{"compound": "β-Ga2O3 (C2/m) with Bi on 8.33% of the Ga sites (3.2×10²¹ cm⁻³)", "system": "periodic array of neutral dopants, site beside 6 O, at the undoped r2SCAN lattice, no spin-orbit coupling", "method": "TASK on r2SCAN geometries", "remark": "not checked against measurements", "mean Bi-p state energy in the conduction band, E − E_VBM [eV]": 7.35, "bottom of the Bi p level in the conduction band (above the valence band edge) [eV]": 6.36, "top of the bismuth p level in the conduction band, referenced to the valence band top [eV]": 8.40, "Bi p level filling (conduction band) [%]": 0.0, "share on Bi of the Bi p level in the conduction band [%]": 31}